{"formula": "Ba2Y2S5", "sg": "I4/mmm", "xc": "DFT-r2SCAN", "density ρ [g/cc]": 3.72, "decomposition energy (negative if stable) [meV atom⁻¹]": 331, "cohesive energy (E_coh) [eV/atom]": 5.15}
{"formula": "GaV3Mo16S32", "sg": "P-43m", "xc": "DFT-r2SCAN", "density ρ [g/cc]": 4.90, "decomposition energy (negative if stable) [meV atom⁻¹]": 56, "cohesive energy (E_coh) [eV/atom]": 4.80}
{"formula": "Cs3Mn3InAsF9", "sg": "P-421m", "xc": "DFT-HSE06", "computed bandgap energy [eV]": 1.87}
{"formula": "Ni3Pt4", "sg": "Immm", "xc": "DFT-r2SCAN", "maximum local magnetic moment [μ_B]": 0.99, "net magnetization [T]": 0.52, "absolute value of the spin polarization at E_F [%]": 63, "magnetic energy difference ΔE = E_other − E_FM (lowest-energy other order) [meV per magnetic atom]": 16}